First-principles data

With RPBE on r²SCAN+rVV10 geometries, we obtain for Cs adatom on free-standing single-layer hexagonal BN with a four-atom vacancy (one N plus its three nearest neighbours) and 6 O-substituted rim atoms (remark: not checked against measurements) a barrier to pass through the sheet from where it lands of 2.05 eV.
Calculations on one Li adatom on free-standing monolayer 1H-MoS2 with three vacant S columns around one ring with RPBE on r²SCAN+rVV10 geometries (remark: not checked against measurements) yield a barrier to pass through the sheet from where it lands of 2.73 eV.
Calculations on one Li atom on substrate-free monolayer 1H-MoSe2 with a Mo-centred vacancy including three of its first-shell Se atoms (cut from the top face) with HSE06+rVV10 on r²SCAN+rVV10 geometries (remark: not checked against measurements; leaving the opening costs more) yield a barrier to pass through the sheet from where it lands (from above) of 0.28 eV and a barrier to pass through the sheet from where it lands (from below) of 0.12 eV.
With RPBE on r²SCAN+rVV10 geometries, we obtain for one Cd atom on free-standing monolayer h-BN with a divacancy (remark: not checked against measurements; leaving the opening costs more) a barrier to pass through the sheet from where it lands of 0.07 eV.
Calculations on single Mn atom on freestanding 1H-phase WSe2 monolayer with two Se vacancies on opposite faces at nearest sites with HSE06+rVV10 on r²SCAN+rVV10 geometries (remark: not checked against measurements; assumes that the spin changes freely) yield a barrier to pass through the sheet from where it lands of 3.34 eV.
With RPBE on r²SCAN+rVV10 geometries, we obtain for 1H-MoTe2 monolayer, free-standing, with one top-side Te point vacancy and one Ni atom (remark: not checked against measurements) a barrier to pass through the sheet from where it lands (from above) of 0.98 eV and a barrier to pass through the sheet from where it lands (from below) of 0.17 eV.
With r²SCAN+rVV10, we obtain for isolated gold atom on a free-standing hexagonal BN monolayer with a divacancy (remark: not checked against measurements; leaving the opening costs more) a barrier to pass through the sheet from where it lands of 0.12 eV.
Calculations on one Li adatom on free-standing monolayer 1T-PtSe2 with one Pt vacancy with RPBE on r²SCAN+rVV10 geometries (remark: not checked against measurements; a trap on the path costs more to leave) yield a barrier to pass through the sheet from where it lands (from above) of 0.54 eV and a barrier to pass through the sheet from where it lands (from below) of 0.92 eV.
Calculations on 1H-MoSe2 monolayer, free-standing, with one top-side Se point vacancy and one Na atom with RPBE on r²SCAN+rVV10 geometries (remark: not checked against measurements) yield a barrier to pass through the sheet from where it lands (from above) of 5.71 eV and a barrier to pass through the sheet from where it lands (from below) of 5.16 eV.
Calculations on isolated indium atom on a free-standing hexagonal BN monolayer with a divacancy with HSE06+rVV10 on r²SCAN+rVV10 geometries (remark: not checked against measurements; leaving the opening costs more) yield a barrier to pass through the sheet from where it lands of 0.39 eV.
Calculations on 1H-TaS2 monolayer, free-standing, with one top-side S point vacancy and one Cr atom with RPBE on rev-vdW-DF2 geometries (remark: not checked against measurements; a trap on the path costs more to leave; assumes that the spin changes freely) yield a barrier to pass through the sheet from where it lands (from above) of 2.00 eV and a barrier to pass through the sheet from where it lands (from below) of 2.24 eV.
With r²SCAN+rVV10, we obtain for single Bi atom on freestanding 1H-phase WS2 monolayer with two S vacancies on opposite faces at nearest sites (remark: not checked against measurements) a barrier to pass through the sheet from where it lands of 5.33 eV.
With r²SCAN+rVV10, we obtain for one Sn atom on free-standing monolayer graphene with three missing atoms forming a trivacancy (remark: not checked against measurements; leaving the opening costs more) a barrier to pass through the sheet from where it lands of 0.75 eV.
Calculations on one Fe atom on free-standing monolayer InSe with one Se vacancy in the upper face with HSE06+rVV10 on r²SCAN+rVV10 geometries (remark: not checked against measurements; leaving the opening costs more) yield a barrier to pass through the sheet from where it lands (from above) of 0.85 eV, a barrier to pass through the sheet from where it lands (from below) of 0.59 eV and a barrier to pass through the sheet from its deepest site of 1.70 eV.
With HSE06+rVV10 on r²SCAN+rVV10 geometries, we obtain for single Ru atom on freestanding 1H-phase WSe2 monolayer with two Se vacancies on opposite faces at nearest sites (remark: not checked against measurements; leaving the opening costs more) a barrier to pass through the sheet from where it lands of 2.03 eV.
With RPBE on r²SCAN+rVV10 geometries, we obtain for one Rh atom on free-standing monolayer 1T-ZrS2 with two S vacancies, one in each face and as close as they can be (remark: not checked against measurements; the empty opening is metastable; leaving the opening costs more) a barrier to pass through the sheet from where it lands of 1.02 eV.